Simulation summary

According to r2SCAN+D3(BJ), trigonal SnMo₃S₇Te (P3m1) has a volume per atom of 19.8 Å³ per atom.
At the PBEsol level, hexagonal Mg₃Y₃RhCuZn (P6̄2c) shows a volume per atom of 20.8 Å³ per atom.